Calculations on trigonal Ni$_2$Ga$_2$Al (P$\bar{3}$m1, trigonal) with r2SCAN meta-GGA yield an E$_f$ of -0.5 eV/atom.
Calculations on tetragonal Os$_4$Ga (I4/m, tetragonal) with optPBE-vdW yield a density of states within about 0.4 eV of the Fermi energy of 1.022 states/eV per atom.
Calculations on tetragonal TiNbAl$_2$ (P4/mmm, tetragonal) ((1,1) superlattice) with BEEF-vdW yield an elastic tensor component C$_{33}$ of 192.8 GPa, an elastic tensor component C$_{44}$ of 114.6 GPa, a Poisson's ratio from the Hill-averaged bulk and shear moduli of 0.282, a polycrystalline longitudinal sound velocity of 6.693 km s⁻¹, a polycrystalline transverse sound velocity of 3.690 km s⁻¹ and a Debye temperature Θ$_D$ from the average sound velocity of 481.0 K.
With DFT (PBEsol), we obtain for Sr2CeZrN4 (P2/c) (2 + 2 superlattice) (remark: doubtful) a conduction-band effective mass of 0.43 m0.